First-principles data

1. α-cristobalite SiO2(101) with 4.9 single silanols per nm², etch step (*O)SiF(CH3)2 + HF(g) + H2O(g) → *OH + H2O(g) + SiF2(CH3)2(g) (HF breaking the last Si-O back bond, with H2O as the proton's relay), 1.63 nm² cell: HSE06-D3(BJ)//r2SCAN+rVV10 (remark: r2SCAN+rVV10 missed its lab check on barriers) activation barrier (from the adsorbed state) 0.98 eV, transition-state energy (relative to the separated reactants) -0.34 eV, reverse barrier (from the adsorbed products) 0.84 eV, overall barrier (largest rise from any state to a later one, desorption included) 1.40 eV